[DD-PBE0 on HSE06 geometries] 4H-carborundum, (C_Si + Mg_Si) complex, 4H crystal, complex on hexagonal (h) and cubic (k) silicon sites, Q = +1, electron spin 3/2, roughly Cs geometry: net spin on all the C atoms = 2.77 electrons, net spin on all the Mg atoms = 0.09 electrons, net spin on all the Si atoms = 0.14 electrons
[PBEsol on HSE06 geometries] diamond (carbon), (S_C + Cᵢ) complex, q = +1, S = 1/2, approximately C1 symmetry: net spin on all the C atoms = 0.98 electrons, net spin on all the S atoms = 0.02 electrons